Calculated properties

r2SCAN+rVV10 gives an O dangling bond (backed by one Al and one H) with added H near the interface of amorphous Al2O3 on monolayer WSe2 (1.9 Å into the amorphous Al2O3 from interface 2) (remark: one site in one model; this method missed its lab check) a r(O-H) at charge 0 of 1.019 Å, a harmonic O-H stretching-mode wavenumber (q = 0) of 2729 cm⁻¹, a harmonic ν(O-D) at q = 0 of 1987 cm⁻¹ and an anharmonic O-D stretching frequency, charge state 0 of 1711 cm⁻¹. HSEsol gives $\mathrm{As_{Si}}$-$\mathrm{Al_{Si}}$ in alpha-quartz silicon(IV) oxide (in its lowest form at each charge) (remark: the pair may not be bound; not checked against measurements) a defect relaxation volume in charge state -2 at E$_F$ = E$_{VBM}$ of 25.9 Å3, a defect relaxation volume in charge state -2 at E$_F$ = E$_{CBM}$ of -7.5 Å3, a biaxial strain coefficient of the formation energy ((001) plane, tensile strain positive) in charge state -2, Fermi energy at the valence-band maximum of -67 meV/%, a strain sensitivity of the defect formation energy under [100] uniaxial tensile stress, signed minimum over orientations (q = -2, Fermi level at VBM) of -49 meV/% and a maximum strain derivative of the defect formation energy over orientations, uniaxial tension along [100], charge state -2, Fermi level at the VBM of -12 meV/%. B3LYP-D4/C-PCM predicts that the first transition state in the aqueous cleavage of the Si-C bond of Si(OH)-CH2 at a corner of the cage Si4(CH2)6, whose other corners bear H (a cluster model of SiC) by acid hydrolysis with H3O⁺ (3 further explicit waters, etchant at 1 mol/L, dissociative path; at this point: Si-C breaks and 3 H transfers) has a Si–C distance to the leaving group of 2.025 Å and a magnitude of the imaginary frequency ν‡ of 147 cm⁻¹. transition-state theory with Eckart tunneling on ωB97M-V//ωB97X-D3(BJ) gives the abstraction reaction Co(TMEDA)Cl$_2$ + NH$_2$ -> Co(CH$_3$N(CH$_3$)CH$_2$CHN(CH$_3$)CH$_3$)Cl$_2$ + NH$_3$ (gas phase) (tmeda: tetramethylethylenediamine) (remark: not checked against measurements; spin-contaminated) a log10 P$_{rxn}$ (per collision, T = 100 °C, high-pressure limit) of -5.3, a log10 P$_{rxn}$ (per collision, T = 200 °C, high-pressure limit) of -5.2, a log10 P$_{rxn}$ (per collision, T = 300 °C, high-pressure limit) of -5.1 and a log10 P$_{rxn}$ (per collision, T = 400 °C, high-pressure limit) of -5.0. hybrid DFT (HSE06) predicts that Li on Al's site next to Li on Al's site in wurtzite AlN [P63mc] (charge -1, spin 1/2, about C1 symmetry, nucleus: N with 1 N at 1.40 Å, 1 Li at 1.95 Å and 2 Al at 1.95 Å, with the most spin) (remark: the ground state is unsure) has a p contribution to the site's PAW-sphere spin magnetisation of 0.300 electrons. rev-vdW-DF2//r2SCAN+rVV10 predicts that the reaction BCl3(g) → BCl2* + Cl* (dissociative adsorption; BCl2 goes to the Ge atom and Cl to the Sn atom) at the two atoms of one dimer (bare Ge and bare Sn) on otherwise H-terminated Ge(001)-(2×1) (2.56 nm² cell) (remark: not checked against measurements) has an adsorption energy before reaction, E(adsorbed) − E(separated) of -0.52 eV and a reaction energy relative to the separated reactants of -1.08 eV. r2SCAN+rVV10 predicts that a gain peak (mostly the umbrella of CH3 bonded to Si) in the infrared difference spectrum (after less before, reacting groups only, field normal to the surface, 20 cm-1 line width) of the step SiMe3Cl → SiMe3* + Cl* on clean monoclinic HfO$_2$(-111) surface (1.3 nm² cell) (remark: such values missed their lab check in r2SCAN+rVV10; the product may have lower forms) has a harmonic frequency of 1269 cm⁻¹. TASK on r2SCAN+rVV10 geometries gives a short-circuited metal-insulator-metal stack (metal: Mo(110), insulator: wurtzite Al$_{0.67}$Sc$_{0.33}$N(0001)) (8 cation planes thick, ordered alloy with zigzag chains of the rarer cation, bcc Mo strained to fit the film, abrupt single-domain model, with W in place of the metal of the electrode's first plane at its top interface, polarized away from the top interface) (remark: the same calculation in HSE06 missed its lab check) an electron Schottky barrier height with polarization pointing away from the interface of 1.35 eV, an electron injection barrier at the electrode to which the polarization points of 1.79 eV, a hole Schottky barrier height with polarization pointing away from the interface of 2.63 eV and a Φ$_p$ (P pointing toward the interface) of 2.19 eV.